DFT results

Ni$_{2}$PdZn$_{8}$ (Cmmm, #65); r²SCAN; ε″ (interband, 3 eV) 13; ε″ (interband, 5 eV) 6.5
Zn$_{7}$Ga$_{4}$Al (P$\bar{3}$m1, #164); r²SCAN; ε″ (interband, 0.5 eV) 116; ε″ (interband, 0.75 eV) 70; ε″ (interband, 1 eV) 66; ε″ (interband, 1.25 eV) 36; ε″ (interband, 1.5 eV) 27; ε″ (interband, 2 eV) 21
Pd$_{3}$Ga$_{2}$ (I4/mmm, #139); r²SCAN; ε″ (interband, 3 eV) 7.6; ε″ (interband, 5 eV) 6.1
ordered IrIn$_{0.2}$Ga$_{0.8}$ (P4/mmm, #123); r²SCAN; ε″ (interband, 0.5 eV) 33; ε″ (interband, 0.75 eV) 31; ε″ (interband, 1 eV) 26; ε″ (interband, 1.25 eV) 24; ε″ (interband, 1.5 eV) 21; ε″ (interband, 2 eV) 15